Simulation summary

formula	symmetry	theory	result
tetragonal TiNi₂Rh	#123	DFT-r2SCAN	interband ε2 at 0.5 eV 19; interband ε2 at 0.75 eV 24; interband ε2 at 1 eV 28; interband ε2 at 1.25 eV 33; interband ε2 at 1.5 eV 34; interband ε2 at 2 eV 56
orthorhombic HfZrCo	#46	DFT-r2SCAN	EFG Vzz (Hf) 20.9 ×10²¹ V/m²; Hf-site field-gradient asymmetry parameter 0.91; magnitude of CQ(Hf) 1706 MHz; position of the highest-frequency peak in the hafnium NQR spectrum 333 MHz; EFG Vzz (Zr) 8.90 ×10²¹ V/m²; Zr-site field-gradient asymmetry parameter 0.67